When isolated sodium adatom on an unsupported 2H-WS₂ monolayer is calculated with r²SCAN+rVV10 (remark: depends on the cell's size; not checked against measurements), the formation energy when neutral (from bcc Na) is -0.04 eV. When the gas-phase dissociative electron attachment e⁻ + Fe(CO)3(CNMe) → Fe(CO)3 + CNMe⁻ (as loosely held pieces) (CNMe: methyl isocyanide) is calculated with B2GP-PLYP-D3(BJ)//ωB97X-D3(BJ) (remark: not checked against measurements; a ground state's spin is unsure; spin-contaminated), the thermochemical threshold energy at 0 K is 1.63 eV. We ran CCSD(T)//ωB97X-D3(BJ) on the gas-phase reaction e + Zr(OH)₂ → OH⁺ + Zr(OH) + 2e (remark: not checked against measurements; a ground state's spin is unsure) and found that its thermochemical threshold energy at 0 K is 18.24 eV. We ran ωB97M-V/SMD//B3LYP-D4 on the SiH₂(OH)-SiH(SiH₃)₂ + CH3CO3H reaction (aqueous Si-Si oxidation, cluster model of Si) (1 M etchant, +3 explicit H2O, multi-step oxidation) (remark: this method missed its lab check) and found that its gas-phase electronic part of the Gibbs energy barrier at 25 °C is 50.3 kJ/mol, its continuum solvation part of the Gibbs energy barrier at 25 °C is -22.9 kJ/mol, its zero-point part of the Gibbs energy barrier at 25 °C is 0.9 kJ/mol, its thermal enthalpy part of the Gibbs energy barrier at 25 °C is 1.5 kJ/mol and its entropic (-TΔS) part of the Gibbs energy barrier at 25 °C is 50.9 kJ/mol. We ran transition-state theory on r²SCAN+rVV10 on the reaction O-H* + Ru(EtCp)2 → O-Ru(EtCp)* + EtCpH (Ru(EtCp)2 = bis(ethylcyclopentadienyl)ruthenium) at a full inhibitor layer of acetylacetone (enol) (bound by Hacac + OH* → C5H7O2* + H2O; 3.6 per nm²) on amorphous Al2O3 with 7.2 OH per nm² (1.11 nm² cell, gas at 10 Pa) (remark: not checked against measurements; crowded by its periodic images; from a constrained structure, not a true saddle; one patch of a glass that a learned potential made; the slab has a lower form; with estimated vibrations) and found that its log10 of the prefactor of the reaction from the adsorbed state in s⁻¹ (250 °C) is 11.9 and its log10 of the rate constant of the reaction from the adsorbed state in s⁻¹ (250 °C) is -32.9. When Sc-substituted wurtzite AlN (16.7% cation-site substitution) ((0001)-oriented film at -1% epitaxial strain, biaxial, one Al₄₀Sc₈N₄₈ special quasirandom structure, uniform switching through the hexagonal layered (h-BN-type) phase) is calculated with r²SCAN+rVV10 (remark: this method missed its lab check; real films switch at far lower fields), the intrinsic coercive field from the path's steepest slope (forward) is 34.9 MV/cm and the intrinsic coercive field from the path's steepest slope (backward) is 35.0 MV/cm. When the point defect W_Zr in monoclinic O₂Zr (charge +2, atom: O with 1 W at 1.87 Å and 2 Zr at 2.23 to 2.29 Å, 1.9 Å from the defect) is calculated with HSE06 ΔSCF on r²SCAN geometries (remark: such values missed their lab check), the core-level O 1s binding-energy shift (relative to the same site in the perfect crystal) is 1.39 eV and the core-level O 1s binding-energy shift (relative to the mean over O's sites in the perfect crystal) is 1.14 eV. When the point defect C_Sb in zinc blende GaSb is calculated with r²SCAN+rVV10 with HSE06 band edges (remark: this method missed its lab check), the highest stable charge is 0.00 e and the lowest stable charge is -1 e. When interstitial N at the metastable form of the coincidence interface of Al-terminated θ-CuAl2(001) with Ta-terminated WC-type TaN(0001) (one solute atom per 1.08 nm², matched at 3:15 surface cells, rotated by 15°, TaN strained by 0.1% and -3.7%) is calculated with r2SCAN meta-GGA (remark: not checked against measurements; an idealized interface, with no sites tried inside the TaN; the clean interface may be only metastable; the host has moments that may be an artifact; the conductor would break within itself first; the fracture surfaces are metastable), the free-surface segregation energy from an interstitial site in bulk CuAl2 (negative if bound) (solute on the CuAl2 fracture surface) is -0.14 eV. We ran HSE06 on r²SCAN+rVV10 geometries on polar orthorhombic (Pca21) ZrO2 with Ce on 6.25% of the cation sites ((111) film at -3% biaxial strain, one quasi-random Zr30Ce2O64 cell, uniform polarization reversal with the polar and spacer layers swapping roles) (remark: not checked against measurements; the path passes a structure below both polar states) and found that its switching barrier is 5.1 meV per formula unit. When the reaction O-SiHCl2* + H2O → O-SiHCl(OH)* + HCl (co-reactant's ligand exchange; following O-H* + SiHCl3 → O-SiHCl2* + HCl; the grafted Si is bonded to one O of the surface) on amorphous InGaZnO4 with 6.9 OH per nm² (1.16 nm² cell) is calculated with r²SCAN+rVV10 (remark: this method missed its lab check on barriers; a higher saddle may lie on the way; a lower path may exist; one patch of a glass that a learned potential made; the saddle covers only part of the step), the activation barrier (from the adsorbed state) is 1.07 eV, the transition-state energy (relative to the separated reactants) is 0.27 eV and the reverse barrier (from the adsorbed products) is 0.56 eV. When the etch step *IrBr2 + *Br → IrBr3(g) (the Ir is an adatom, and takes Br from the terrace) on Br-covered Ir(111) (3.9 Br atoms per nm² on the terrace) (surface unit cell of 1.02 nm²) is calculated with r²SCAN+rVV10 (remark: not checked against measurements; a structure isn't fully relaxed; the open-shell product is less sure), the desorption energy of the gaseous product (from its lowest adsorbed form found) is 5.05 eV.